Calculated properties

| Formula | Space group | System | Functional | Remark | ΔE_sub [eV] |
|---|---|---|---|---|---|
| MgPd₇As₂Te₂ | I4/mmm | germanium substituting for arsenic (Ge_As), 1 in 4 | TM | doubtful: it includes the strain energy of another functional's geometry | 0.30 |
| In₂Al₅As₇ (indium aluminum arsenide) | Cm | zinc substituting for aluminum (Zn_Al) (site 2 of 5), 1 in 15 | r2SCAN meta-GGA | - | 1.32 |
| orthorhombic LaInO3 | Pnma | Ca substituting for La, 1 in 8 | GGA-PBEsol | - | 3.62 |
| BaAu₂O₂ (barium gold oxide) | Fddd | lanthanum substituting for barium (La_Ba), 1 in 6 | HSE06 hybrid DFT | - | 0.20 |
| Cr₃Ge (chromium germanide) | Pm3̄n | cadmium substituting for chromium (Cd_Cr), 1 in 24 | SevenNet-0 (machine-learned potential) | - | 2.70 |
| Y-Zn-Al compound Y₃ZnAl₂ | P4/mmm | silicon substituting for aluminum (Si_Al), 1 in 8 | WC | doubtful: it includes the strain energy of another functional's geometry | -0.31 |
| VTi₃C₃N | R3m | phosphorus substituting for nitrogen (P_N), 1 in 4 | HSE06 hybrid DFT | - | 3.64 |
| Mg3Nb6O11 | P-3m1 | Li substituting for Nb, 1 in 12 | r2SCAN meta-GGA | - | 1.31 |
| Zr₄C₂TeSe | P6̄m2 | hafnium substituting for zirconium (Hf_Zr) (site 1 of 2), 1 in 16 | PET-OMAD-S (machine-learned potential) | - | 0.15 |
| CaZnIn5 | P4/mmm | Y substituting for Ca, 1 in 4 | HSE06 hybrid DFT | - | -0.47 |
| Cd2Zn2S3Se | Fmm2 | Cl substituting for S (site 2 of 2), 1 in 12 | r2SCAN meta-GGA | - | 1.14 |
| Ti₅Hf₂C₂N₅ | P1̄ | sulfur substituting for nitrogen (S_N) (next to 6 Ti), 1 in 10 | r2SCAN meta-GGA | - | 2.03 |
| Mn-Fe-Pt-Ni compound MnFe₂Pt₂Ni | P4/mmm | silver substituting for iron (Ag_Fe) (site 3 of 3), 1 in 16 | GGA-PBEsol | not the ground state | 0.97 |
| MgCd₂S₃ (magnesium cadmium sulfide) | P3m1 | aluminum substituting for cadmium (Al_Cd) (site 4 of 4), 1 in 12 | r2SCAN meta-GGA | doubtful | 0.13 |
| ScCoFeSi₂ (scandium cobalt iron silicide) | I4̄m2 | manganese substituting for iron (Mn_Fe), 1 in 5 | GGA-PBEsol | - | 0.47 |
| CaRh₃GaGe (calcium rhodium gallium germanide) | P6̄m2 | lithium substituting for gallium (Li_Ga), 1 in 6 | r2SCAN+rVV10 | - | 1.71 |
| Nb-Co-Al compound NbCo₃Al₂ | P4/mmm | gallium substituting for aluminum (Ga_Al), 1 in 8 | HSE06 hybrid DFT | doubtful: it includes the strain energy of another functional's geometry | 0.68 |
| MgHg₃SeTe₃ | R3m | arsenic substituting for tellurium (As_Te) (next to 1 Hg and 3 Mg), 1 in 12 | MACE-MPA-0 (machine-learned potential) | - | 1.05 |
| In₄P₂AsSb | Cm | germanium substituting for arsenic (Ge_As) (site 2 of 2), 1 in 6 | HSE06 hybrid DFT | doubtful: it includes the strain energy of another functional's geometry | 1.24 |
| AgCuCdSnSe₄ | I4̄ | chlorine substituting for selenium (Cl_Se), 1 in 20 | PET-OMat-S (machine-learned potential) | - | -0.49 |
| Al₆C₃N₂ | R3̄m | tellurium substituting for nitrogen (Te_N), 1 in 8 | r2SCAN meta-GGA | doubtful | 6.40 |
| Si₇C | I4̄2m | nitrogen substituting for carbon (N_C), 1 in 8 | BEEF-vdW | doubtful: it includes the strain energy of another functional's geometry | 0.25 |
| Ti | Fm3̄m | substitutional tantalum (Ta_Ti), 1 in 27 | MACE-MPA-0 (machine-learned potential) | - | 0.21 |
| TiNb3 | Fm-3m | Zr substituting for Ti, 1 in 8 | GGA-PBEsol | - | 0.18 |
| MgAl2O4 | Cmcm | Au substituting for Mg, 1 in 10 | DFT-LDA | doubtful: it includes the strain energy of another functional's geometry | 8.39 |
| Ga₂TeS | - | germanium substituting for gallium (Ge_Ga) (next to 1 Ga, 1 S and 2 Te) in a sheet, 1 in 16 | r2SCAN meta-GGA | doubtful | 1.66 |
| Mo5Si3 | C2/c | Mg substituting for Mo (15-fold site), 1 in 20 | r2SCAN meta-GGA | - | 0.99 |
| PdTeI | P4₂/mmc | selenium substituting for tellurium (Se_Te), 1 in 8 | HSE06 hybrid DFT | doubtful: the cells may differ in a second way, such as a distortion that only some of them made, so their differences needn't come from the stated change | 0.06 |
| BaCaZnSe3 | Cmcm | Sr substituting for Ba, 1 in 6 | r2SCAN meta-GGA | - | 0.37 |
| SrWO4 | C2/c | Ca substituting for Sr, 1 in 4 | DFT-LDA | doubtful: it includes the strain energy of another functional's geometry | 0.12 |
| Sr-Pd-Zn-Ga compound Sr₂PdZn₃Ga₄ | C222 | indium substituting for zinc (In_Zn) (5-fold site), 1 in 9 | GGA-PBEsol | - | 0.05 |
| Fe₅Si₃ (iron silicide) | P6₃/mcm | nickel substituting for iron (Ni_Fe) (8-fold site), 1 in 20 | GGA-PBEsol | - | 0.04 |